Computed values

CF₂ on clean Co(0001), molecular adsorption, coverage 1.19 nm⁻² | r2SCAN+rVV10 (remark: at best metastable, as a reacted form is lower in r2SCAN+rVV10) | substrate deformation energy E_def,sub: 0.07 eV | adsorbate preparation energy: 0.13 eV | interaction energy of the deformed adsorbate and surface: -2.59 eV | nonlocal correlation contribution to the adsorption energy (dispersion): -0.23 eV | change in zero-point vibrational energy on adsorption: 0.04 eV | highest-frequency harmonic mode of the adsorbate: 1024 cm^-1
Hf(NMe2)4 adsorbed on diamond(100)-(2×1), with one H on each dimer atom, molecular adsorption, coverage 0.99 nm⁻² | r2SCAN+rVV10 | substrate deformation energy E_def,sub: 0.00 eV | adsorbate preparation energy: 0.06 eV | interaction energy of the deformed adsorbate and surface: -0.72 eV | nonlocal correlation contribution to the adsorption energy (dispersion): -0.66 eV
aniline adsorbed on bare α-quartz SiO2(0001), closed by siloxane bridges, molecular adsorption, coverage 0.70 nm⁻² | r2SCAN+rVV10 | substrate deformation energy E_def,sub: 0.02 eV | adsorbate preparation energy: 0.00 eV | interaction energy of the deformed adsorbate and surface: -0.54 eV | nonlocal correlation contribution to the adsorption energy (dispersion): -0.33 eV
acetic acid adsorbed on hydroxylated anatase TiO2(001), with 4.7 terminal OH per nm², molecular adsorption, coverage 0.78 nm⁻² | r2SCAN+rVV10 (remark: the real surface's reconstruction is left out) | substrate deformation energy E_def,sub: 0.24 eV | adsorbate preparation energy: 0.09 eV | interaction energy of the deformed adsorbate and surface: -1.20 eV | nonlocal correlation contribution to the adsorption energy (dispersion): -0.17 eV
Co(CO)₃(NO) on fluorinated alpha-Al₂O₃(0001) with 15.3 bridge-bonded F per nm², molecular adsorption, coverage 0.73 nm⁻² | r2SCAN+rVV10 | substrate deformation energy E_def,sub: 0.00 eV | adsorbate preparation energy: 0.00 eV | interaction energy of the deformed adsorbate and surface: -0.40 eV | nonlocal correlation contribution to the adsorption energy (dispersion): -0.30 eV
Si2Cl6 adsorbed on β-Si3N4(0001) with 6.0 F and 6.0 NH per nm², coverage 0.67 per nm², intact | r2SCAN+rVV10 | substrate deformation energy E_def,sub: 0.01 eV | adsorbate preparation energy: 0.08 eV | interaction energy of the deformed adsorbate and surface: -0.68 eV | nonlocal correlation contribution to the adsorption energy (dispersion): -0.46 eV
HfCl₄/m-HfO₂(1̄11), hydroxylated (terminal OH: 2.3 nm⁻², bridging OH: 2.3 nm⁻², H₂O: 2.3 nm⁻²), molecular adsorption, coverage 0.76 nm⁻² | r2SCAN+rVV10 (remark: a bond of the surface opens) | substrate deformation energy E_def,sub: 2.06 eV | adsorbate preparation energy: 2.08 eV | interaction energy of the deformed adsorbate and surface: -6.99 eV | nonlocal correlation contribution to the adsorption energy (dispersion): -0.66 eV | change in zero-point vibrational energy on adsorption: 0.03 eV | highest-frequency harmonic mode of the adsorbate: 340 cm^-1
N atom adsorbed on pristine Si(100) in the p(2×2) buckled-dimer reconstruction, surface coverage 0.85 /nm² | r2SCAN+rVV10 | substrate deformation energy E_def,sub: 0.93 eV | interaction energy of the deformed adsorbate and surface: -6.20 eV | nonlocal correlation contribution to the adsorption energy (dispersion): -0.07 eV | change in zero-point vibrational energy on adsorption: 0.10 eV | highest-frequency harmonic mode of the adsorbate: 1107 cm^-1